WHfO5 in Pmma was studied in CHGNet 0.3.0 (machine-learned potential) (remark: without LO-TO splitting), where its top optical phonon equals 957 cm⁻¹.